gaseous RuMeF (name: fluoro(methyl)ruthenium) was studied in ωB97X-D3(BJ), where its zero-point energy equals 0.973 eV, its min. harmonic vib. freq. equals 29 cm⁻¹ and its harmonic wavenumber of the highest-frequency mode equals 3108 cm⁻¹.
gaseous GeCl2(NCMe) (name: (acetonitrile)dichlorogermanium) was studied in ωB97X-D3(BJ), where its zero-point energy equals 1.336 eV.
Within ωB97X-D3(BJ), gaseous MgMeCl⁻ (doublet, anion of: chloro(methyl)magnesium) is found to have a zero-point energy of 0.936 eV, a min. harmonic vib. freq. of 29 cm⁻¹ and a harmonic wavenumber of the highest-frequency mode of 3082 cm⁻¹.
gaseous BCl(NH2)2⁺ (doublet, cation of: diaminochloroborane) was studied in ωB97X-D3(BJ), where its zero-point energy equals 1.585 eV, its min. harmonic vib. freq. equals 284 cm⁻¹ and its harmonic wavenumber of the highest-frequency mode equals 3620 cm⁻¹.
Within ωB97X-D3(BJ), gaseous SnMe3(OH)⁻ (doublet, anion of: hydroxotrimethyltin) (remark: the ion is at best metastable) is found to have a zero-point energy of 3.197 eV.
Within ωB97X-D3(BJ), gaseous MoPhCl5⁻ (doublet, anion of: pentachloro(phenyl)molybdenum) is found to have a zero-point energy of 2.645 eV.
Within ωB97X-D3(BJ), gaseous NiHI⁻ (doublet, anion of: hydridoiodonickel) is found to have a zero-point energy of 0.173 eV.
Within ωB97X-D3(BJ), gaseous Co(SiH3)(CO)⁻ (doublet, anion of: carbonyl(silyl)cobalt) is found to have a zero-point energy of 0.837 eV, a min. harmonic vib. freq. of 56 cm⁻¹ and a harmonic wavenumber of the highest-frequency mode of 2060 cm⁻¹.
gaseous Si(SiMe3)Cl2⁺ (singlet, cation of: dichloro(trimethylsilyl)silicon) was studied in ωB97X-D3(BJ), where its zero-point energy equals 3.169 eV.
Within ωB97X-D3(BJ), gaseous Zr(OEt)4⁻ (doublet, anion of: tetraethoxozirconium) (remark: the ion is at best metastable) is found to have a zero-point energy of 7.562 eV.
gaseous SiMeF2⁻ (singlet, anion of: difluoro(methyl)silicon) was studied in ωB97X-D3(BJ), where its zero-point energy equals 1.097 eV, its min. harmonic vib. freq. equals 129 cm⁻¹ and its harmonic wavenumber of the highest-frequency mode equals 3090 cm⁻¹.
Within ωB97X-D3(BJ), gaseous Mo(CO)3(PF3) (name: tricarbonyl(trifluorophosphine)molybdenum) is found to have a zero-point energy of 0.981 eV.